{"compound": "NbVN2", "space_group": "P3m1", "system": "+1% uniaxial deformation along [1-100]", "method": "PBE", "⟨v_F⟩ [10⁵ m/s]": 2.603, "strain-induced change in total energy [meV atom⁻¹]": 0.371, "uniaxial stress (tension positive) [GPa]": 1.169}
{"compound": "In2Ga2As3P", "space_group": "P3m1", "method": "vdW-DF-cx", "volume [Å³ per atom]": 25.6}
{"compound": "anatase-type ZrO2", "space_group": "I41/amd", "system": "-1.5% uniaxial strain along [001]", "experiment": "unstrained ZrO2 (phase not stated): band gap = 5.8 eV", "method": "PBE0@PBE", "calculated bandgap [eV]": 6.54}
{"compound": "GaAlP2", "space_group": "P3m1", "system": "P3m1 order with 25% unlike pairs", "method": "GFN1-xTB (tight binding)", "volume [Å³ per atom]": 21.9}
{"compound": "CdBe4SSe4", "space_group": "Imm2", "method": "PBEsol", "mass density [g cm⁻³]": 4.525, "average nearest-neighbor distance ⟨d_NN⟩ [Å]": 2.236, "lattice parameter a [Å]": 3.669, "length of lattice vector b [Å]": 3.695, "length of lattice vector c [Å]": 26.87, "⟨d⟩ from the Be site to its 4 NNs [Å]": 2.221}
{"compound": "titanium disulfide (TiS2)", "space_group": "I-42d", "method": "MACE-MPA-0 (machine-learned potential)", "VRH shear modulus G [GPa]": 8.87, "E_VRH [GPa]": 21.78, "C11 [GPa]": 22.75, "C12 [GPa]": 2.47, "C13 [GPa]": 10.78, "C33 [GPa]": 33.72}
{"compound": "Pb2ZrRuO6", "space_group": "P4/mmm", "method": "AM05", "remark": "doubtful", "maximum site-projected spin moment [Bohr magnetons]": 0.561}
{"compound": "NbSiC2", "space_group": "P-3m1", "method": "r2SCAN", "calculated bandgap [eV]": 0.00}